First-principles data

formula & space group & method & remark & net magnetic moment [μB/atom] \\
\hline
tetragonal KGaTe2 (potassium gallium telluride) & I4/mcm & r²SCAN+rVV10 & - & 0.0 \\
hexagonal Mn2Fe3Ge (manganese iron germanide) & P6_3/mmc & DFT (r2SCAN) & the magnetic order is undecided & 2.4 \\
tetragonal Rb2CaCl4 (rubidium calcium chloride) & I4/mmm & DFT (r2SCAN) & - & 0.0 \\
L12 vanadium trialuminide & - & DFT (r2SCAN) & - & 0.0 \\
tetragonal BaCaTi2O6 (barium calcium titanium oxide) & I4mm & DFT (r2SCAN) & - & 0.0 \\
triclinic Ag18Bi5RhSe18 (silver bismuth rhodium selenide) & P1 & r²SCAN+rVV10 & - & 0.0 \\
triclinic Cu16CoIn7O32 (copper cobalt indium oxide) & P1 & r²SCAN+U & - & 0.0 \\
Cu8Pt(BC4N4)7(CN)4 & P-42m & DFT (r2SCAN) & the magnetic order is undecided & 0.0 \\
orthorhombic LiMnVO4 (lithium manganese vanadium oxide) & Cmcm & r²SCAN+U & - & 0.0 \\
orthorhombic TiMnB3 (titanium manganese boride) & Cmcm & DFT (r2SCAN) & - & 0.0 \\
monoclinic In15MnS16Te8 & Cm & DFT-PBEsol & the magnetic order is undecided & 0.1 \\
cotunnite-type barium chloride & - & DFT (r2SCAN) & - & 0.0 \\
monoclinic RbZnCl3 (rubidium zinc chloride) & P2_1 & DFT (r2SCAN) & - & 0.0 \\
orthorhombic ordered As2Se1.5S1.5 & Pmc2_1 & r²SCAN+rVV10 & - & 0.0 \\
tetragonal As32CaMg7Si16Zn8 & I-4 & r²SCANh & - & 0.0 \\
triclinic B24Ca12O72SiTi11 & P-1 & DFT (r2SCAN) & - & 0.0 \\
orthorhombic AgZn3InS5 (silver zinc indium sulfide) & C222_1 & DFT (r2SCAN) & - & 0.0 \\
cubic BrMoS & F-43m & r²SCAN+rVV10 & - & 0.0 \\
monoclinic Ba2P2Se6 (barium hexaselenohypodiphosphate) & P2_1/c & DFT (r2SCAN) & - & 0.0 \\
BaCaBi3 & Imm2 & r²SCAN+rVV10 & - & 0.0 \\
hexagonal ScNiSn intermetallic & P-62m & r²SCAN+rVV10 & - & 0.0 \\
Ca7FeRu16O48 & P-31m & DFT (r2SCAN) & the magnetic order is undecided & 0.1 \\
rhombohedral BaThN2 (barium thorium nitride) & R-3m & r²SCAN+rVV10 & - & 0.0 \\
monoclinic H2Na3O6Os & P2_1/m & DFT (r2SCAN) & - & 0.0 \\
monoclinic Rb2BaOsO6 (rubidium barium osmium oxide) & C2/m & DFT (r2SCAN) & - & 0.0 \\
SrCaP2 & P-62m & DFT (r2SCAN) & - & 0.0 \\
monoclinic Cu3Li4Mn3O16Sn2 & Cm & r²SCAN+U & - & 0.2 \\
tetragonal boropollucite BCsO6Si2 & - & DFT (r2SCAN) & - & 0.0 \\
Ba2CeMnO5 & Cmc21 & r²SCAN+U & - & 0.0 \\
orthorhombic Hf2AgN (hafnium silver nitride) & Cmcm & hybrid DFT (HSE06) & - & 0.0 \\
cubic La3Ga intermetallic & Pm-3m & DFT (r2SCAN) & - & 0.0 \\
tetragonal HfNi2B2 (hafnium nickel boride) & I4/mmm & DFT (r2SCAN) & - & 0.0 \\